Computed values

Crystal  Space group  Method  ΔHf [eV/atom]
AuPdZn  No. 107  r²SCAN  -0.36